## bilayer of GaSe-type Ga2SSe (Se-Ga-Ga-S from the bottom) on GaS with its upper layer shifted 1/6 of the cell's long diagonal from AbbA AccA stacking, sites lettered from the bottom, anions in capitals, strained to a common lattice, AbbA BaaB is at 1/3
r²SCAN+rVV10 results
remark: not checked against measurements
ΔE relative to AbbA BaaB stacking: 38.18 meV per unit cell
interlayer separation measured between the facing planes of atoms: 3.613 Å
electrostatic potential of the top vacuum region relative to the bottom one: -224.0 mV

## gas-phase ligand-exchange reaction MoO2F2 + SiCl4 → MoO2ClF + SiCl3F
CCSD(T)//ωB97X-D3(BJ) results
remark: not checked against measurements; its basis overbinds saddles with such heavy atoms, so the barrier is probably too low
activation enthalpy at 298 K relative to the separated reactants on the singlet surface: 54.3 kJ mol⁻¹

## aqueous-phase scission of the tungsten–oxygen bond in WO2(OH)-OWO2OH (a molecular model for WO3) by the HF2⁻ ion, explicit solvation by 6 extra H2O, etchant conc. 1 M, alternate mechanism to the lowest found, via initial addition of the new ligand to the metal
ωB97M-V/C-PCM//B3LYP-D4 results
remark: this method missed its lab check; the metal has fewer neighbors than in many solids, so may react far more easily than its film; the metal may hold too few waters; ωB97M-V's barriers on metals are below measured ones; forms with a further bridge, which can be much lower, were left out
free energy of activation ΔG_act (25 °C, max. rise from reactants or any prior minimum): 64.0 kJ mol⁻¹

## rutile SnO2 (P4_2/mnm, No. 136), pair made of a Sb-for-Sn substitution and an In-for-Sn substitution, charge +1, spin 1/2, about Cs symmetry, nucleus: Sn with 6 O at 2.01 to 2.17 Å, 2.17 Å from the atom with the most spin
DD-PBE0 on HSE06 geometries results
integrated spin magnetization in the atom's Voronoi volume: -0.006 electrons

## H-terminated diamond(111), with one H on each top C atom, ordered monolayer of the alkyne C12H5F17 (C-H* + R-C≡CH → C-CH=CHR*, R = 1H,1H,2H,2H-perfluorodecyl), coverage 3.65 molecules nm⁻², 2 per surface cell
rev-vdW-DF2 results
remark: this kind of calculation missed its lab check; such tilts were far too large
average inclination of the tails to the substrate normal: 30.5 deg

## pristine Mo(110), band of the bend of CH bonded to two C and three Mo (mixed with the bend of CH bonded to two C, Mo and Pt; the 3rd highest in wavenumber of 4 such; 2 modes per cell) at the reacting site after the step Pt(MeCp)Me3 → Pt(MeCp)Me2* + Me*, 1.1 nm² supercell
rev-vdW-DF2 results
remark: not checked against measurements; other bonds also changed, which the equation doesn't show; the product may have lower forms
surface-normal component of the infrared intensity per cell: 0.1 km/mol

## wurtzite AlN (P63mc), Tc on Al's site, charge +1, spin 1/2, about Cs symmetry, nucleus: Al with 4 N at 1.87 to 1.92 Å, 2.97 Å from the atom with the most spin, mean of 2 alike
HSE results
remark: the isotropic part lacks core polarization
isotropic ²⁷Al HFCC: 6.65 MHz
²⁷Al anisotropic hyperfine constant b (A∥ = a + 2b): 0.89 MHz

## a Si vacancy near the interface of SiO2 on relaxed Si0.5Ge0.5(001), 3.3 Å into the Si0.5Ge0.5 from interface 2, at a site bonded to 2 Ge + 2 Si
TASK results
remark: one site in one model; one charge is only metastable; a nearby site is lower; a lower state of another sort isn't counted; includes a wider rearrangement of the stack; the same calculation in HSE06 missed its lab check
Et − Ev (+1/0), Si0.5Ge0.5: -0.49 eV

## aqueous reaction with reactants SiH(CH3)2(OSiH3) and H2O and products SiH(OH)(CH3)2 and SiH3(OH), solutes in molecular (undissociated) form, 1 M in pure water, implicit solvation only
LC-ωPBE-D3(BJ)/SMD//B3LYP-D4 results
remark: checked against only a few measurements
change in Gibbs energy on reaction at 25 °C: 9.1 kJ mol⁻¹

## initially bare ZrN(100), after adsorbing 4.8 Cl per nm², reaction 1/2 Cl2(g) → Cl(surface), 0.84 nm² cell
r²SCAN+rVV10 results
remark: not checked against measurements
mean reaction energy between zero coverage and this coverage: -3.30 eV
average reaction energy from 2.4 per nm² to this coverage: -3.16 eV

## tetragonal (P42/nmc) HfO2 with La on 6.25% of the cation sites and compensating vacancies on 1.56% of the O sites, clamped to the polar phase's (001) plane at -3% biaxial strain, in its own lowest orientation, one quasi-random Hf30La2O63 cell
GGA-PBEsol results
remark: the same calculation in r2SCAN+rVV10 missed its lab check; the tetragonal cell is distorted, and is tetragonal only on average
energy difference from the polar Pca2_1 film, E − E_film(Pca2_1): 25.5 meV per formula unit

## the reactant complex of the gas-phase protolysis MoH2Cp2 + H2O2 → MoH(OOH)Cp2 + H2, singlet
r²SCAN-D4//ωB97X-D3(BJ) results
remark: not checked against measurements
relative enthalpy at 298 K (vs. separated reactants): -34.6 kJ mol⁻¹